When a Ga atom (neighbours O at 1.81, 1.83, 1.89 and 1.89 Å; nearest metal In at 2.98 Å; 2.45 Å from the defect) at an O vacancy (charge +2; the missing O was bonded to 2 In and 1 Zn; nearest metals In at 2.2 Å, Ga at 2.4 Å, Zn at 2.7 Å, Ga at 3.0 Å and In at 3.0 Å) in InGaZnO₄ in the amorphous phase is calculated with r2SCAN ΔSCF (remark: not checked against measurements; a learned potential made the glass; without the cell's charged background, about 0.2 eV higher per unit of positive charge), the ΔBE(Ga 2p) relative to the Ga mean in the defect-free film is -0.05 eV.